Computed values

We ran r²SCAN on Mg3PN in No. 127 and found that its shear modulus μ is 82.5 GPa, its Young's modulus is 194 GPa, its negative ratio of transverse to axial strain is 0.17, its mass density is 2.73 g/cc, its bulk modulus under hydrostatic loading is 98.8 GPa and its universal anisotropic index is 0.07.
We ran r²SCAN on scheelite-type praseodymium arsenate and found that its shear modulus μ is 61.1 GPa, its Young's modulus is 161 GPa, its negative ratio of transverse to axial strain is 0.32, its mass density is 5.97 g/cc, its bulk modulus under hydrostatic loading is 145 GPa and its universal anisotropic index is 0.56.